With MS-PBEl, we obtain for Hf2Mo2C3N in Pmmm an average DOS within approximately ±0.2 eV of the Fermi level of 0.482 states/eV per atom.
With HSE06, we obtain for LaRh₂Si₂C in #139 (at the lattice parameters of LaRh₂Si₂N) an average DOS within approximately ±0.2 eV of the Fermi level of 0.376 states/eV per atom.
Calculations on ScLa in P-3m1 with HSE06 yield an average DOS within approximately ±0.2 eV of the Fermi level of 1.100 states/eV per atom and a ⟨vF⟩ of 2.897 10⁵ m/s.
Calculations on intermetallic Ti₃Cu₂ in #139 (at 4 GPa) with AM05 yield an average DOS within approximately ±0.2 eV of the Fermi level of 1.016 states/eV per atom.
Calculations on intermetallic CaMgAgGa in #216 with PBEsol+SOC yield an average DOS within approximately ±0.2 eV of the Fermi level of 0.480 states/eV per atom and a ⟨vF⟩ of 7.341 10⁵ m/s.
With r2SCAN, we obtain for yttrium tin nitride (YSnN₂) in #166 an average DOS within approximately ±0.2 eV of the Fermi level of 0.755 states/eV per atom and a ⟨vF⟩ of 2.766 10⁵ m/s.
With BEEF-vdW, we obtain for intermetallic TaNb₃ in #63 an average DOS within approximately ±0.2 eV of the Fermi level of 1.529 states/eV per atom.
With AM05, we obtain for intermetallic Sc₃Au₂Sn₃ in #189 an average DOS within approximately ±0.2 eV of the Fermi level of 0.549 states/eV per atom.
With WC, we obtain for ZrTi3Si4 in Cm (+2% uniaxial strain along [100], other dimensions held) an average DOS within approximately ±0.2 eV of the Fermi level of 0.383 states/eV per atom, an energy relative to the unstrained structure of 4.123 meV per atom and a uniaxial stress σ (positive in tension) of 4.215 GPa.
Calculations on zirconium titanium telluride (ZrTiTe₄) in #10 with r2SCAN+rVV10 (remark: doubtful) yield an average DOS within approximately ±0.2 eV of the Fermi level of 0.305 states/eV per atom.
With MS-B86bl, we obtain for intermetallic Ti₂NbAl₅ in #25 an average DOS within approximately ±0.2 eV of the Fermi level of 0.461 states/eV per atom.
With HSEsol, we obtain for vanadium selenide (VSe₄) in #124 an average DOS within approximately ±0.2 eV of the Fermi level of 0.209 states/eV per atom.
Calculations on lead zinc tin telluride (Pb₂ZnSnTe₄) in #99 with TPSS yield an average DOS within approximately ±0.2 eV of the Fermi level of 0.120 states/eV per atom.
With LDA, we obtain for intermetallic CaZrZnGa in #216 an average DOS within approximately ±0.2 eV of the Fermi level of 0.765 states/eV per atom and a ⟨vF⟩ of 3.278 10⁵ m/s.
Calculations on MoVS2Se2 in P3m1 (at 3 GPa) with rVV10 yield an average DOS within approximately ±0.2 eV of the Fermi level of 0.298 states/eV per atom, a spin polarisation of the electronic states near the Fermi level of -53.17 % and a largest single-site spin moment (m_max) of 0.728 μB.
Calculations on intermetallic PdCuZn₂ in #123 with rMS-RPBEl yield an average DOS within approximately ±0.2 eV of the Fermi level of 0.358 states/eV per atom and a ⟨vF⟩ of 8.064 10⁵ m/s.
With r2SCAN, we obtain for TaMoSi₂C₄ in #156 (at 4 GPa) an average DOS within approximately ±0.2 eV of the Fermi level of 0.391 states/eV per atom.
Calculations on NiPSe in #31 with PBEsol+SOC yield an average DOS within approximately ±0.2 eV of the Fermi level of 0.560 states/eV per atom.
Calculations on intermetallic SrPd₅ in #191 with r2SCAN+rVV10 yield an average DOS within approximately ±0.2 eV of the Fermi level of 0.876 states/eV per atom.
Calculations on intermetallic Ag₂Au in #63 with r2SCAN yield an average DOS within approximately ±0.2 eV of the Fermi level of 0.269 states/eV per atom, a direction-averaged ωp of 8.040 eV and an orientation-averaged ρλ product of 9.833 10⁻¹⁶ Ω m².
With HISS, we obtain for ScHfSnN in P-6m2 an average DOS within approximately ±0.2 eV of the Fermi level of 0.283 states/eV per atom.
With PBEsol, we obtain for Ag₂CuSiTe₄ in #121 (+3% uniaxial deformation along [001], cell otherwise fixed) an average DOS within approximately ±0.2 eV of the Fermi level of 0.463 states/eV per atom, an energy relative to the unstrained structure of 5.841 meV per atom and a uniaxial stress σ (positive in tension) of 2.216 GPa.
With r2SCAN, we obtain for barium lanthanum zirconium oxide (Ba₂LaZrO₆) in #12 (-2.4% strain applied along the [010] axis) an average DOS within approximately ±0.2 eV of the Fermi level of 1.016 states/eV per atom, an energy relative to the unstrained structure of 3.857 meV per atom and a uniaxial stress σ (positive in tension) of -3.166 GPa.
Calculations on intermetallic Fe₇Al₂ in #164 (+3.6% (0001) biaxial strain, out-of-plane dimension fixed) with r2SCAN yield an average DOS within approximately ±0.2 eV of the Fermi level of 0.494 states/eV per atom, a spin polarisation of the electronic states near the Fermi level of -37.69 %, a largest single-site spin moment (m_max) of 2.784 μB, an energy relative to the unstrained structure of 35.22 meV per atom and an average in-plane stress (σxx + σyy)/2 (tensile > 0) of 12.02 GPa.